DFT results

When SiH3 adsorbed on Ru(0001) precovered with 11.8 F per nm² (1.02 nm² cell) is calculated with rev-vdW-DF2 (remark: an adsorbed state may be short-lived), the shortest bond from adsorbate Si to surface Ru is 2.40 Å, the shortest bond from adsorbate H to surface Ru is 1.77 Å and the longest Si-H bond length within the adsorbate is 1.65 Å.
We ran rev-vdW-DF2 on SiH2I adsorbed on Ru/Si-terminated CsCl-type RuSi(110) precovered with 2.1 tmm per nm² (0.97 nm² cell, tmm: trimethylenemethane) and found that its shortest bond from adsorbate Si to surface Ru is 2.34 Å, its shortest bond from adsorbate I to surface Ru is 2.79 Å, its Si-H bond length within the adsorbate is 1.50 Å and its Si-I bond length within the adsorbate is 2.68 Å.